{"compound": "orthorhombic WHfO4", "space_group": "Pmn2_1", "method": "PBE+U", "remark": "doubtful: the average over energy may be far from the value at the Fermi level itself, and can even change the other way", "electronic density of states near the Fermi level (within about 0.4 eV) [states/eV per atom]": 0.355}
{"compound": "HfNbC2", "space_group": "Fd-3m", "method": "BLYP", "electronic density of states near the Fermi level (within about 0.4 eV) [states/eV per atom]": 0.310}
{"compound": "TaW3S8", "space_group": "P-6m2", "method": "optB88-vdW", "electronic density of states near the Fermi level (within about 0.4 eV) [states/eV per atom]": 0.177}
{"compound": "tetragonal trimolybdenum phosphide", "space_group": "I-42m", "system": "-0.8% uniaxial strain parallel to [100]", "method": "PBEsol", "electronic density of states near the Fermi level (within about 0.4 eV) [states/eV per atom]": 0.683, "ΔE vs. the undeformed cell [meV atom⁻¹]": 0.762, "applied uniaxial stress (σ > 0 for tension) [GPa]": -2.114}
{"compound": "rhombohedral Na2Mn3TaO8", "space_group": "R-3m", "method": "PBEsol", "remark": "not the ground state", "electronic density of states near the Fermi level (within about 0.4 eV) [states/eV per atom]": 0.447, "spin polarization near the Fermi level [%]": 82.33, "largest atomic spin magnetic moment [Bohr magnetons]": 3.280}
{"compound": "trigonal ZrNb3C2N2", "space_group": "P3m1", "method": "LAK", "electronic density of states near the Fermi level (within about 0.4 eV) [states/eV per atom]": 0.343}
{"compound": "LuLaRu6Si4", "space_group": "P6/mmm", "method": "PBEsol", "remark": "doubtful", "electronic density of states near the Fermi level (within about 0.4 eV) [states/eV per atom]": 0.819}
{"compound": "rhombohedral CoNiSi4", "space_group": "R-3m", "system": "(0001) biaxial strain, ε = -0.8%", "method": "PBE", "electronic density of states near the Fermi level (within about 0.4 eV) [states/eV per atom]": 0.219, "ΔE vs. the undeformed cell [meV atom⁻¹]": 1.732, "mean in-plane stress σ∥ (positive = tensile) [GPa]": -2.668}
{"compound": "FeRu", "space_group": "Pm-3m", "system": "+1% biaxial strain in the (001) plane", "method": "PBE", "electronic density of states near the Fermi level (within about 0.4 eV) [states/eV per atom]": 0.944, "largest atomic spin magnetic moment [Bohr magnetons]": 2.500}
{"compound": "rhombohedral YSc6N7", "space_group": "R-3m", "system": "(0001) biaxial strain, ε = -1.5%", "method": "LDA", "electronic density of states near the Fermi level (within about 0.4 eV) [states/eV per atom]": 0.048}
{"compound": "Hf3Ti5Si8", "space_group": "Pm", "system": "+0.5% biaxial strain in the (001) plane", "method": "PBE", "remark": "doubtful: the average over energy may be far from the value at the Fermi level itself, and can even change the other way", "electronic density of states near the Fermi level (within about 0.4 eV) [states/eV per atom]": 0.395}
{"compound": "orthorhombic NbW2MoSe8", "space_group": "Pmm2", "system": "+2% uniaxial strain parallel to [001]", "method": "LDA", "remark": "doubtful: the average over energy may be far from the value at the Fermi level itself, and can even change the other way", "electronic density of states near the Fermi level (within about 0.4 eV) [states/eV per atom]": 0.270}
{"compound": "Ni4B3", "space_group": "C2/c", "method": "PBE", "electronic density of states near the Fermi level (within about 0.4 eV) [states/eV per atom]": 0.411}
{"compound": "trigonal Lu2Bi2AsCl", "space_group": "P3m1", "system": "external pressure of 2 GPa", "method": "PBE+D3(BJ)", "electronic density of states near the Fermi level (within about 0.4 eV) [states/eV per atom]": 0.634}
{"compound": "tetragonal SrPdO2", "space_group": "P4/mmm", "method": "AM05", "remark": "doubtful", "electronic density of states near the Fermi level (within about 0.4 eV) [states/eV per atom]": 0.504}
{"compound": "chromium ditelluride", "system": "two-dimensional (2D) nanosheet", "method": "PBEsol", "electronic density of states near the Fermi level (within about 0.4 eV) [states/eV per atom]": 0.435, "largest atomic spin magnetic moment [Bohr magnetons]": 2.539}